When Mo2SeS3 in P21/m, #11 is calculated with r2SCAN+rVV10, the enthalpy of formation is -0.93 eV atom⁻¹.
When Mg4VO5 in I4/m, #87 is calculated with r2SCAN, the enthalpy of formation is -2.81 eV atom⁻¹.
We ran r2SCAN on LiCd6 in P4/mmm, #123 and found that its enthalpy of formation is -0.08 eV atom⁻¹.
When In4AsP3 in Amm2 is calculated with r2SCANh, the enthalpy of formation is -0.40 eV atom⁻¹.
When KV3O7 in C2/m, #12 is calculated with r2SCAN, the enthalpy of formation is -2.62 eV atom⁻¹.
When GaSiO3 in I41/a, #88 is calculated with r2SCAN+rVV10, the enthalpy of formation is -2.40 eV atom⁻¹.
We ran r2SCAN on Fe2CoAl in Pmmm and found that its enthalpy of formation is -0.21 eV atom⁻¹.
We ran r2SCAN on CdO in Fm-3m, #225 and found that its enthalpy of formation is -1.26 eV atom⁻¹. Experimentally, it has a formation enthalpy of -1.32 eV/atom (NaCl structure).
We ran PBEsol on half-Heusler MgCuSn and found that its enthalpy of formation is -0.19 eV atom⁻¹.
When OsSbS in P21/c, #14 is calculated with r2SCAN+rVV10, the enthalpy of formation is -0.35 eV atom⁻¹.
When NaO in Pm-3m, #221 is calculated with r2SCAN, the enthalpy of formation is -0.82 eV atom⁻¹. Experimentally, Na2O2 (P-62m) has a formation enthalpy of -504.6 kJ/mol (298 K).
We ran r2SCAN on Ti6AuIn in Pm-3, #200 and found that its enthalpy of formation is -0.28 eV atom⁻¹.
We ran r2SCAN on CrMnB2 in Amm2, #38 and found that its enthalpy of formation is -0.43 eV atom⁻¹.
We ran r2SCAN on Ba2CaWO6 in I4/m, #87 and found that its enthalpy of formation is -3.08 eV atom⁻¹.
When La(CN2)Cl in P21/m is calculated with HSE06, the enthalpy of formation is -1.33 eV atom⁻¹.
When Zr3BeO in Cmcm, #63 is calculated with r2SCAN, the enthalpy of formation is -1.27 eV atom⁻¹.